Formula & Case & Functional & Remark & Result \\
\hline
the gas-phase protolysis TiF4 + CH3OH → Ti(CH3O)F3 + HF & - & ωB97X-D3(BJ) & - & S(products) − S(reactants) at 298 K and 1 bar 1.4 J/(mol K) \\
gas-phase formation of Hf(CH$_3$)$_3$Cl and Al(CH$_3$)$_2$Cl from Hf(CH$_3$)$_2$Cl$_2$ and Al(CH$_3$)$_3$ via ligand exchange & - & ωB97X-D3(BJ) & - & S(products) − S(reactants) at 298 K and 1 bar 18.7 J/(mol K); ΔZPE_rxn -3.1 kJ/mol \\
gas-phase formation of WOF$_3$I and SiH$_2$FI from WOF$_4$ and SiH$_2$I$_2$ via ligand exchange & - & ωB97X-D3(BJ) & - & S(products) − S(reactants) at 298 K and 1 bar 17.7 J/(mol K); ΔZPE_rxn 0.6 kJ/mol \\
the gas-phase abstraction RhH(PF3)4 + NH2 → Rh(PF3)4 + NH3 & - & ωB97X-D3(BJ) & - & S(products) − S(reactants) at 298 K and 1 bar 16.8 J/(mol K); ΔZPE_rxn 17.3 kJ/mol \\
the gas-phase ligand exchange Ru(acac)2(CO)2 + Al(CH3)3 → Ru(acac)(CH3)(CO)2 + Al(acac)(CH3)2 & acac: acetylacetonate & ωB97X-D3(BJ) & - & S(products) − S(reactants) at 298 K and 1 bar 7.8 J/(mol K); ΔZPE_rxn 6.0 kJ/mol \\
reaction of Mo(OH)$_2$F$_4$ with H$_2$O to form Mo(OH)$_3$F$_3$ and HF in the gas phase & - & ωB97X-D3(BJ) & - & S(products) − S(reactants) at 298 K and 1 bar -10.2 J/(mol K); ΔZPE_rxn -1.1 kJ/mol \\
reaction of Ta(CH$_3$O)$_2$(CH$_3$)Cl$_2$ with CH$_3$OH to form Ta(CH$_3$O)$_3$Cl$_2$ and CH$_4$ in the gas phase & - & ωB97X-D3(BJ) & - & S(products) − S(reactants) at 298 K and 1 bar -32.6 J/(mol K); ΔZPE_rxn -0.5 kJ/mol \\
gas-phase reaction between CrO$_2$Cl$_2$ and SiF$_2$ yielding the insertion product CrO$_2$(SiClF$_2$)Cl & - & ωB97X-D3(BJ) & a species has a lower, rearranged form & S(products) − S(reactants) at 298 K and 1 bar -150.4 J/(mol K); ΔZPE_rxn 6.0 kJ/mol \\
the gas-phase ligand exchange ScBr3 + SiF4 → ScBr2F + SiBrF3 & - & ωB97X-D3(BJ) & - & S(products) − S(reactants) at 298 K and 1 bar 26.2 J/(mol K); ΔZPE_rxn -2.0 kJ/mol \\
the gas-phase ligand exchange WH3(O)F + BH3 → WH4(O) + BH2F & - & ωB97X-D3(BJ) & - & S(products) − S(reactants) at 298 K and 1 bar 18.1 J/(mol K); ΔZPE_rxn -1.1 kJ/mol \\
the gas-phase ligand exchange ZrH3Cl + BH3 → ZrH4 + BH2Cl & - & ωB97X-D3(BJ) & - & S(products) − S(reactants) at 298 K and 1 bar -1.2 J/(mol K); ΔZPE_rxn -3.4 kJ/mol \\
gas-phase silylation Mo((CH3)3CN)2Cl2 + SiH4 → Mo((CH3)3CN)2(SiH3)Cl + HCl & - & ωB97X-D3(BJ) & - & S(products) − S(reactants) at 298 K and 1 bar 9.5 J/(mol K); ΔZPE_rxn -2.1 kJ/mol \\
gas-phase formation of SnHCl and SiHCl$_3$ from SnCl$_2$ and SiH$_2$Cl$_2$ via ligand exchange & - & ωB97X-D3(BJ) & - & S(products) − S(reactants) at 298 K and 1 bar -3.9 J/(mol K); ΔZPE_rxn -5.4 kJ/mol \\
reaction of TaH$_2$I$_3$ with H$_2$ to form TaH$_3$I$_2$ and HI in the gas phase & - & ωB97X-D3(BJ) & - & S(products) − S(reactants) at 298 K and 1 bar 46.4 J/(mol K); ΔZPE_rxn 0.6 kJ/mol \\
gas-phase reaction Mo(MeCp)(CO)(NO) + Si(OH)3(Si(OH)3) → Mo(Si(OH)3)2(MeCp)(CO)(NO) & second reactant: a molecular model of an oxygen vacancy, which is an Si-Si bond; surface modeled: silica & ωB97X-D3(BJ) & - & S(products) − S(reactants) at 298 K and 1 bar -234.1 J/(mol K); ΔZPE_rxn 13.7 kJ/mol \\
the gas-phase ligand exchange CoCl2 + AlI3 → CoClI + AlClI2 & - & ωB97X-D3(BJ) & - & S(products) − S(reactants) at 298 K and 1 bar 16.5 J/(mol K); ΔZPE_rxn 0.4 kJ/mol \\